Simulation summary

Formula	System	Functional	Remark	Result
clean Ta(110)	surface Ta atom (bonded to 10 Ta, and to Ga of the adsorbate; level with the adsorbate-free surface's top heavy atom; one of 2 alike) beside reacted GaMe3 (split into CH3Ga (on Ta) and 2 × CH3 (on Ta)), coverage = 0.81/nm2	PBEsol ΔSCF on r2SCAN+rVV10 geometries	its lab check passed, but had no case like this; other products may be lower	core-level Ta 4f7/2 binding energy (from the Fermi level, calibrated to one measured line) 21.75 eV; core-level Ta 4f7/2 binding-energy shift (relative to the substrate's own line) 0.18 eV
clean, distorted cubic TaN(100) surface	surface Ta atom (bonded to 5 N, and to Cl of the adsorbate; 0.7 Å below the adsorbate-free surface's top heavy atom; one of 2 alike) beside intact adsorbed TiCl4, coverage = 0.65/nm2	r2SCAN ΔSCF on r2SCAN+rVV10 geometries	its lab check passed, but had no case like this; the thin slab distorts; the surface is metastable, as it has a lower form; the slab is probably too thin, so it may be 0.4 eV off; its calibration, in a metal, may not carry over	core-level Ta 4f7/2 binding energy (from the Fermi level, calibrated to one measured line) 24.10 eV